Simulation summary

| compound | symmetry | system | theory | volume [Å³ per atom] |
|---|---|---|---|---|
| SnHfO4 | No. 65 | - | SevenNet-0 (machine-learned potential) | 12.7 |
| In4Te2SeS | P3m1 | - | PET-OMat-S+D3(BJ) (machine-learned potential) | 31.5 |
| Ag2Nb | No. 181 | under 4.5 GPa | MACE-MPA-0 (machine-learned potential) | 17.6 |
| TlAlP2 | R3m | - | MACE-MPA-0 (machine-learned potential) | 24.0 |
| AlMn3C | No. 221 | ferromagnetic (111) planes stacked antiferromagnetically | DFT (PBE) | 11.2 |
| PtAu | P-6m2 | +0.5% uniaxial strain along [0001] | DFT (r2SCAN) | 16.5 |
| In2AlP2Sb | Imm2 | +1% uniaxial strain along [001] | DFT (PBEsol) | 26.5 |
| zirconium titanate | No. 31 | +2% [100] uniaxial strain | DFT (PBE) | 19.4 |
| TcOsO6 | No. 123 | - | RPBE | 13.5 |
| HgCdSTe | P3m1 | -0.75% uniaxial strain along [11-20] | PET-OMAD-S (machine-learned potential) | 29.4 |
| PdTiSi2 | No. 31 | ε_biax = -1.5% in the (001) plane | DFT (PBE) | 14.4 |
| Ta4C3N | No. 42 | - | DFT (PBEsol) | 11.1 |